With one-shot HSE06 on r2SCAN+rVV10 orbitals and geometries, we obtain for a free-standing (110) slab of polar orthorhombic (Pca21) Hf0.5Zr0.5O2 with 8 cation layers (polar axis c, Hf and Zr in alternate planes, in-plane lattice relaxed, with areas as cut, bare) (remark: not checked against measurements; the k-mesh can miss a band edge) an energy from the valence band maximum to the vacuum level (average of both surfaces) of 6.69 eV, a mean electron affinity of the two faces of 1.42 eV and a theoretical band gap (counting any surface states) of 5.3 eV. Calculations on a free-standing (001) slab of polar orthorhombic (Pca21) HfO2 with 3 cation layers (polar axis c, with 1 × (OH⁻ added on the positive face and H⁺ added on the negative face) per 26 Å² cell) with one-shot HSE06 on r2SCAN+rVV10 orbitals and geometries (remark: this method missed its lab check; sensitive to the arrangement of H; the k-mesh can miss a band edge) yield an E_vac − E_VBM(bulk) at the positive polar surface of 7.75 eV and an IP (bulk VBM, P⁻ surface) of 7.99 eV. With one-shot HSE06 on r2SCAN+rVV10 orbitals and geometries, we obtain for a t-ZrO2 (100) slab in vacuum (P42/nmc, 8 cation layers) (indexed on a 3.6 × 3.6 × 5.2 Å cell, with 1 × (O added as a peroxide) on each face per 37 Å² cell) (remark: not checked against measurements; it may have no barrier to the lower form; only metastable; the k-mesh can miss a band edge) an energy from the valence band maximum to the vacuum level (average of both surfaces) of 7.10 eV, a mean electron affinity of the two faces of 2.16 eV and a theoretical band gap (counting any surface states) of 4.9 eV.